[HSE06 on r2SCAN geometries] amorphous InGaZnO₄ (a-InGaZnO₄), In atom (bonded to 5 O; to 6 O without the defect; 2.42 Å from the defect) at an O vacancy (charge +2; the missing O was bonded to 1 In, 1 Ga and 2 Zn; nearest metals Ga at 2.0 Å, Zn at 2.1 Å, Zn at 2.2 Å, In at 2.4 Å and Ga at 3.5 Å) (remark: such values missed their lab check, which had only other elements; a learned potential made the glass): ¹¹⁵In quadrupole coupling C_Q (eQV_zz/h) = 261 MHz